* non-crystalline Al2O3 with 7.2 surface OH groups per square nanometer, reaction OH* + PhPO3H2 → C6H6O3P* + H2O (PhPO3H2 = phenylphosphonic acid), A = 1.11 nm² per cell: r²SCAN+rVV10 (remark: this method missed its lab check on barriers; includes a surface proton's move; one patch of a glass that a learned potential made; the slab has a lower form) activation barrier (from the adsorbed state) 0.46 eV